Simulation summary

DFT-r2SCAN gives N_Si near the SiO<sub>2</sub>/Si(001) interface (2.9 Å into the Si from interface 2, at a site bonded to 4 Si) (remark: one site in one model; the same calculation in HSE06 missed its lab check) a 0/-1 trap level above the silicon valence band edge of 0.66 eV. DFT-r2SCAN gives interstitial O near the interface of HfO2 on Si(001) (0.6 Å into the Si from interface 2, the lower (001) face of Si against HfO2, bonded to 2 Si at charge 0, bonded to 1 Hf + 1 Si at charge -2) (remark: one site in one model; one charge is only metastable; includes a wider rearrangement of the stack; its rebonding leaves an atom further out short of a bond; the defect moves or rebonds away from this site; its depth differs with its charge; the same calculation in HSE06 missed its lab check) a 0/-1 trap level above the silicon valence band edge of 1.33 eV and a -1/-2 trap level above the silicon valence band edge of 0.85 eV. HISS predicts that an O vacancy near the interface of HfSiO4 on Si(001) (1.2 Å into the amorphous HfSiO4 from interface 2, the lower (001) face of Si against HfSiO4, at a site bonded to 1 Hf + 1 Si) (remark: one site in one model; one charge is only metastable; not converged with the cell's size; a lower structure may be missing; the same calculation in HSE06 missed its lab check) has a +2/0 trap level above the silicon valence band edge of -0.01 eV. HISS predicts that near-interfacial V_N (Cl added) in Si<sub>3</sub>N<sub>4</sub>/Si(001) (0.1 Å into the Si from interface 1) (remark: one site in one model; one charge is only metastable; the defect moves or rebonds away from this site; includes a wider rearrangement of the stack; the same calculation in HSE06 missed its lab check) has a 0/-1 trap level above the silicon valence band edge of 2.46 eV and a 0/-2 trap level above the silicon valence band edge of 2.18 eV.